compound; method; valence-band offset (film minus the substrate) [eV]; conduction-band offset (film minus the substrate) [eV]; lab value
Cu2CdGeTe4(001) (I-42m) on top of ZnTe(100) (F-43m); r2SCAN+rVV10 with HSE06 band edges; -0.172; -1.68; -
LiCoO2(0001) (R-3m) on top of ZrO2(210) (Pca2_1); r2SCAN+rVV10 with HSE06 band edges; 0.910; -0.338; the interface of ZrO2 with LiCoO2: valence band offset 1.7 eV (in size, film, ZrO2 sputter-deposited on LiCoO2, XPS core levels)
MoS2(0001) (P6_3/mmc) on top of Cu3NbS4(110) (P-43m); r2SCAN+rVV10 with HSE06 band edges; -0.323; -1.46; -
HgCdTe2(001) (P-4m2) [zincblende (100)] on top of Mg2Si(110) (Fm-3m); r2SCAN+rVV10 with HSE06 band edges; -0.734; -0.839; -
F-43m GaAs(110) on R-3m CuInO2(11-20); r2SCAN+rVV10 with HSE06 band edges; 0.747; 0.366; -
CuScO2(11-20) (P6_3/mmc) on top of Bi2SiO5(100) (Cmc2_1); r2SCAN+rVV10 with HSE06 band edges; 2.13; 2.04; -
R-3 MgPdF6(01-12) on Fm-3m HfO2(110); r2SCAN+rVV10 with HSE06 band edges; -2.76; -3.96; -
Fm-3m KCl(100) on I-42d AgGaTe2(110), fit 2; r2SCAN+rVV10 with HSE06 band edges; -2.93; 2.60; -